Computed values

Formula & Symmetry & Case & lab value & Functional & Vacuum work function [eV] \\
\hline
(100) Mg$_4$Ir$_7$As$_6$ surface & #229 & terminated by Mg$_4$Ir$_2$ over As & - & r2SCAN & 4.33 \\
(100) ZrNbCo$_2$ surface & #11 & terminated by ZrNb over 2 Co & - & r2SCAN & 3.94 \\
(111) ScTiRu$_2$ surface & #225 & terminated by Sc over Ru & - & r2SCAN & 2.95 \\
(211) La$_5$Ru$_3$Al$_2$ surface & #199 & terminated by La over La and LaAl & - & r2SCAN & 2.80 \\
(010) WCo$_3$ surface & #59 & terminated by WCo over 2 Co & - & r2SCAN & 4.37 \\
Y2Co3Ni & R-3m & (01-12) surface, ending in half a plane of Y over 2 Co & - & r2SCAN & 3.19 \\
(103) La$_4$Sn$_2$O surface & #139 & terminated by La over Sn & - & r2SCAN & 2.33 \\
(0001) Sc$_4$AgGaAl$_2$ surface & #166 & terminated by half a layer of Ag over Sc & - & r2SCAN & 3.28 \\
(0001) GeVO$_2$ surface & #166 & terminated by O over V & - & r2SCAN & 5.99 \\
(110) Nb$_3$Si$_2$ surface & #127 & terminated by half a layer of Si over Nb$_2$Si$_2$ & - & r2SCAN & 4.72 \\
AgZnAl2 & R-3m & (0001) surface, ending in Zn over Al & - & r2SCAN & 4.44 \\
(031) Er$_6$CoTe$_2$ surface & #38 & terminated by 2 Er over 2 Te & - & r2SCAN+rVV10 & 2.86 \\
(010) perovskite YRuO$_3$ surface & - & terminated by O over Ru & - & r2SCAN & 5.08 \\
Ba6ZnAl & I4/mmm & (001) surface, ending in Ba over Ba & - & r2SCAN & 2.53 \\
Li23Sr6 & Fm-3m & (100) surface, ending in 4 Li over 4 Li and Sr & - & r2SCAN & 2.98 \\
MoSi2 & Pnma & (001) surface, ending in Mo over Si & MoSi2 (I4/mmm): work function = 4.73 eV & r2SCAN & 3.72 \\
BaPdSn3 & I4mm & (101) surface, ending in Sn over Pd & - & r2SCAN & 4.50 \\
(100) Fe$_7$SnN$_2$ surface & #123 & terminated by Fe$_3$Sn over Fe$_4$N$_2$ & - & r2SCAN & 4.55 \\
NpAsS & P21/m & (001) surface, ending in S over Np & - & r2SCAN & 4.58 \\
(10$\bar{1}$) Y$_6$C$_3$S$_2$ surface & #12 & terminated by 3 Y over C$_3$S$_2$ & - & r2SCAN & 2.63 \\
(110) Ta$_3$Si$_2$ surface & #127 & terminated by half a layer of Ta$_2$Si$_2$ over Si & - & r2SCAN & 4.50 \\
(001) SrPd$_2$As$_2$ surface & #139 & terminated by half a layer of Sr over As & - & r2SCAN & 2.27 \\
(100) ZrFeP surface & #62 & terminated by half a layer of Zr over Zr & - & r2SCAN & 3.32 \\
(001) V$_5$Mo$_2$ surface & #12 & terminated by half a layer of V over V, Mo, V, V and Mo & - & r2SCAN & 3.87 \\